Compound, Functional, Energy relative to the starting structure [eV]
"Si: silicon with 1 B added and 3 Si removed, structure 5f54f8", PBEsol, -1.48